Calculated properties

Q: What does rev-vdW-DF2 give for WMoTe4 (space group P-6m2) (at 2 GPa)?
A: The unit-cell edge length a is 3.516 Å, the lattice parameter c is 13.73 Å, the density is 8.925 g/cm^3, the mean nearest-neighbour distance is 2.730 Å, the minimum first-shell distance around W is 2.734 Å and the longest W bond length in the first coordination shell is 2.734 Å.